Simulation summary

Crystal & Symmetry & System & Theory & Remark & Surface energy [J/m2] & measured \\
\hline
InGaAlN3 & P21 & (100) surface, 9.8 Å film & PBEsol+D3(BJ) & doubtful: it includes the strain energy of another functional's geometry & 2.3 & - \\
ZrTiC2(11-20) & R-3m & 9.6 Å slab & r²SCAN & doubtful: it includes the strain energy of another functional's geometry & 3.4 & - \\
MnP-type PdSi(001) & Pnma & 12.4 Å slab & GGA-PBE & - & 1.5 & - \\
Cu2O & Pn-3m & (111) surface, 9.9 Å film & CHGNet 0.3.0 (machine-learned potential) & - & 0.5 & - \\
LiSbTe2(10-10) & P-3m1 & 14.8 Å slab & PET-OMAD-S (machine-learned potential) & - & 0.3 & - \\
MgTiNi2Bi2 & R3m & (11-20) surface, 6.4 Å film & GGA-PBEsol & - & 1.2 & - \\
Ni2GeSi(010) & Pmc21 & 5.6 Å slab & GGA-PBEsol & doubtful: it includes the strain energy of another functional's geometry & 2.4 & - \\
rock-salt InP(110) & Fm-3m & 7.8 Å slab & GGA-PBEsol & doubtful: it includes the strain energy of another functional's geometry & 0.7 & InP (F-43m): surface energy 0.86 J/m² (single crystal, (110) face, indentation bend fracture) \\
B20 AuBe(001) & - & 9.3 Å slab & GGA-PBE & doubtful: it includes the strain energy of another functional's geometry & 1.3 & - \\
Zr2NiZnAl2(010) & C2/m & 5.7 Å slab & GGA-PBEsol & - & 1.9 & - \\
KLaTi2O6 & I-42m & (100) surface, 8.2 Å film & r²SCAN & - & 1.1 & - \\
Rb2K3Cl5(010) & C2/m & 10.7 Å slab & GGA-PBEsol & - & 0.2 & - \\
TiGe2O6(001) & C2 & 17.3 Å slab & MACE-MPA-0+D3(BJ) (machine-learned potential) & - & 0.7 & - \\
GaBNSb(11-20) & R3m & 3.5 Å slab & DFT-LDA & doubtful: it includes the strain energy of another functional's geometry & 0.4 & - \\
hexagonal close-packed Y(10-10) & - & 15.6 Å slab & CHGNet 0.3.0 (machine-learned potential) & - & 0.7 & - \\
TaNbAsP & Imm2 & (100) surface, 6.7 Å film & PET-MAD-S 1.6 (machine-learned potential) & - & 2.5 & - \\
Fe3CoPdNi(010) & Amm2 & 3.6 Å slab & AM05 & doubtful: it includes the strain energy of another functional's geometry & 2.7 & - \\
LaRhGe3(100) & I4mm & 6.6 Å slab & MS2 & doubtful: it includes the strain energy of another functional's geometry & 1.2 & - \\
VW2Si6 & C2/m & (010) surface, 4.5 Å film & MACE-MPA-0 (machine-learned potential) & - & 1.8 & - \\
Y2O3(0001) & R-3c & 10.0 Å slab & PET-OMat-S (machine-learned potential) & - & 1.3 & Y2O3 (cubic, Ia-3): mean surface energy 1.66 J/m² (surface enthalpy) \\
MnP-type NiSi(001) & - & 11.0 Å slab & GGA-PBEsol & - & 2.1 & - \\
GaPSe4(100) & I-4 & 9.0 Å slab & revPBE & doubtful: it includes the strain energy of another functional's geometry & 0.3 & - \\
θ-Al2Cu(101) & I4/mcm & 11.3 Å slab & GGA-PBE & doubtful: it includes the strain energy of another functional's geometry & 1.1 & - \\
CoNiAs2(11-20) & P-3m1 & 3.6 Å slab & GGA-PBE & - & 0.5 & - \\
In3P2As(11-20) & P3m1 & 8.3 Å slab & GGA-PBE & doubtful: it includes the strain energy of another functional's geometry & 0.5 & - \\
In2Al3P4As(11-20) & R3m & 6.0 Å slab & r²SCAN & doubtful: it includes the strain energy of another functional's geometry & 0.9 & - \\
Ga5AlN6(10-10) & P31m & 9.6 Å slab & r²SCAN & doubtful: it includes the strain energy of another functional's geometry & 2.0 & - \\
ThSi2-type BaGe2(110) & - & 8.3 Å slab & BLYP & doubtful: it includes the strain energy of another functional's geometry & 0.3 & - \\
TiSiGe(100) & C2/m & 13.7 Å slab & GGA-PBEsol & - & 1.6 & - \\
Ni2Si & Fm-3m & (110) surface, 5.6 Å film & MACE-MPA-0 (machine-learned potential) & - & 1.6 & - \\
Na2MnCl4 & Pbam & (010) surface, 5.9 Å film & MACE-MPA-0 (machine-learned potential) & - & 0.3 & - \\
CaFe2P2(100) & I4/mmm & 5.7 Å slab & GGA-PBEsol & - & 2.1 & - \\